{"compound": "Ca₃Mg₂Al₄ intermetallic", "space_group": "C2/m", "method": "r2SCAN", "average volume per atom [Å3/atom]": 24.2}
{"compound": "HfTa₂Rh₅ intermetallic", "space_group": "Pbam", "method": "r2SCAN", "formation energy [eV per atom]": -0.65}
{"compound": "SrAg8Al4", "space_group": "I4/mmm", "method": "r2SCAN", "unscreened Drude plasma energy [eV]": 4.85, "lowest bare plasma energy over all polarisations [eV]": 4.61, "negative of the ratio of the real to the imaginary part of the permittivity at 633 nm": 0.79, "αs (opaque sample) [%]": 30, "VLT (10 nm film) [%]": 27, "hyperbolic bandwidth [eV]": 0.00}
{"compound": "Sc₂PdSn intermetallic", "space_group": "P2₁/m", "method": "r2SCAN", "formation energy [eV per atom]": -0.81}
{"compound": "Ca₂La₃Bi₃ intermetallic", "space_group": "P6₃/mcm", "method": "r2SCAN+rVV10", "Ca 3d partial density of states at the Fermi level per eV per Ca atom": 0.26, "La 5d partial density of states at the Fermi level per eV per La atom": 0.60, "La 4f partial density of states at the Fermi level per eV per La atom": 0.055, "Bi 6s partial density of states at the Fermi level per eV per Bi atom": 0.007, "Bi 6p partial density of states at the Fermi level per eV per Bi atom": 0.050}
{"compound": "La₁₂Fe₆In intermetallic", "space_group": "Im3̄", "method": "r2SCAN", "mean Bader effective charge QB of La [e]": 0.80, "mean Bader effective charge QB of Fe [e]": -1.22, "mean Bader effective charge QB of In [e]": -1.86}
{"compound": "rhodium zinc boride Rh₂Zn₂B", "space_group": "P4/mbm", "method": "r2SCAN", "Rh 4d partial density of states at the Fermi level per eV per Rh atom": 0.28, "Zn 3d partial density of states at the Fermi level per eV per Zn atom": 0.010, "B 2p partial density of states at the Fermi level per eV per B atom": 0.14}
{"compound": "cesium mercury iodide Cs₃HgI₃", "space_group": "R3̄", "method": "r2SCAN+rVV10", "electric field gradient (EFG) Vzz at cesium nuclei [×10²¹ V/m²]": -1.65, "asymmetry parameter of the electric field gradient at Cs": 0.33, "absolute value of eQV_zz/h at the cesium nucleus [MHz]": 0.137, "highest ν_NQR(Cs) [MHz]": 0.029, "electric field gradient (EFG) Vzz at iodine nuclei [×10²¹ V/m²]": -0.87, "asymmetry parameter of the electric field gradient at I": 0.29}
{"compound": "La₂NiRuB₂N₂", "space_group": "P4̄m2", "method": "r2SCAN", "absolute value of eQV_zz/h at the nitrogen nucleus [MHz]": 0.211, "highest ν_NQR(N) [MHz]": 0.192}
{"compound": "Co6O5F7", "space_group": "P1", "method": "r2SCAN+U", "shortest Co–O distance [Å]": 1.75, "shortest Co–F distance [Å]": 1.88}
{"compound": "KCoVS3", "space_group": "P21/m", "method": "r2SCAN", "per-atom electron population of the occupied K(3p) states": 6.0, "occupied K 3p band center relative to the Fermi level [eV]": -14.33, "per-atom electron population of the occupied Co(3d) states": 7.6, "occupied Co 3d band center relative to the Fermi level [eV]": -2.65, "per-atom electron population of the occupied V(3d) states": 3.7, "occupied V 3d band center relative to the Fermi level [eV]": -2.49}
{"compound": "Cu₂HgSiSe₃S", "space_group": "Cm", "method": "r2SCAN", "band gap pressure coefficient [meV/GPa]": 35.2, "theoretical volumetric deformation potential of the energy gap [eV]": -2.43, "theoretical derivative of the smallest direct gap with respect to ln V [eV]": -2.43, "B [GPa]": 69.0}
{"compound": "C₁₃H₁₃CuN₃O₃", "space_group": "P2₁", "method": "r2SCAN+rVV10", "elastic constant C11 [GPa]": 20.7, "elastic constant C12 [GPa]": 7.4, "elastic constant C13 [GPa]": 12.5, "elastic constant C22 [GPa]": 20.2, "elastic constant C23 [GPa]": 6.3, "elastic constant C33 [GPa]": 32.8}
{"compound": "radium zinc plutonium oxide Ra₂ZnPuO₆", "space_group": "Fm3̄m", "method": "r2SCAN", "energy separation to the next valence band of the same spin [eV]": 0.86}
{"compound": "Ag₃NSeO₃", "space_group": "R3c", "method": "HSE06", "theoretical minimum direct band gap [eV]": 2.01, "theoretical Eg^SOC [eV]": 1.84}
{"compound": "Cu6IrO8Cl", "space_group": "Fm-3m", "method": "r2SCAN+U", "largest on-site spin moment (sphere-integrated) [μB]": 0.65, "total energy of the lowest non-AM ordering minus that of the lowest AM ordering [meV per magnetic atom]": -0.7}